Task: estimate the PBEsol result for Sc4RuCo in I422 (under 4 GPa pressure).
Answer: mean atomic volume 17.9 Å³/atom